1. Ta6Zn7 (R-3m): r2SCAN calculated density 12.92 g/cm³, energy relative to competing phases -11 meV/atom, cohesion energy 4.62 eV atom⁻¹, DOS at EF 0.33 per eV per atom
2. CuNiTh (#194): r2SCAN calculated density 10.51 g/cm³, energy relative to competing phases 16 meV/atom, cohesion energy 5.12 eV atom⁻¹, DOS at EF 0.63 per eV per atom
3. Ga₃Y₂ (#63): r2SCAN calculated density 5.81 g/cm³, energy relative to competing phases 0 meV/atom, cohesion energy 4.12 eV atom⁻¹, DOS at EF 0.42 per eV per atom
4. La₂CsI₅ (#12): r2SCAN+rVV10 calculated density 5.22 g/cm³, energy relative to competing phases 111 meV/atom, cohesion energy 3.64 eV atom⁻¹, DOS at EF 0.42 per eV per atom
5. Fe₃S₄ (#12): r2SCAN+rVV10 calculated density 4.01 g/cm³, energy relative to competing phases 103 meV/atom, cohesion energy 4.32 eV atom⁻¹, DOS at EF 0.37 per eV per atom [measured: Fe3S4 (greigite, Fd-3m): density 4.049 g/cm³]
6. Th (Fm-3m): r2SCAN calculated density 12.04 g/cm³, energy relative to competing phases -3 meV/atom, cohesion energy 5.94 eV atom⁻¹, DOS at EF 1.16 per eV per atom [measured: density 11.72 g/cm³ (α, face-centred cubic, 298 K), cohesive energy 137.5 kcal/mol (enthalpy of sublimation)]
7. NaCoO2 (I-42d): r2SCAN+U calculated density 3.56 g/cm³, energy relative to competing phases 145 meV/atom
8. IrTeCl (#147): r2SCAN+D4 calculated density 8.20 g/cm³, energy relative to competing phases 89 meV/atom
9. NbHf₂O₆Br (#40): r2SCAN+rVV10 calculated density 6.73 g/cm³, cohesion energy 7.07 eV atom⁻¹
10. Li8GdCu (P4mm): r2SCAN calculated density 2.21 g/cm³, energy relative to competing phases 32 meV/atom, cohesion energy 2.06 eV atom⁻¹, DOS at EF 0.50 per eV per atom
11. mcconnellite (CrCuO₂): r2SCAN calculated density 5.66 g/cm³, energy relative to competing phases -50 meV/atom, cohesion energy 5.03 eV atom⁻¹
12. Ga₇Pd₄La₃ (#71): r2SCAN calculated density 8.09 g/cm³, energy relative to competing phases 78 meV/atom, cohesion energy 4.21 eV atom⁻¹, DOS at EF 0.51 per eV per atom